Computed values

[r2SCAN+U] triclinic NpMoO4(OH)2 (space group No. 2): ⟨V_Bader⟩(Np) = 15.6 Å^3, ⟨V_Bader⟩(Mo) = 9.6 Å^3, ⟨V_Bader⟩(O) = 14.0 Å^3, ⟨V_Bader⟩(H) = 2.1 Å^3